Simulation summary

Task: estimate the DFT (PBEsol) result for Sr2Ca2As2O [Imm2].
Answer: calculated minimum direct energy gap 1.086 eV

Task: estimate the GLLB-SC result for BiScAl2O6 [No. 121].
Answer: calculated minimum direct energy gap 4.908 eV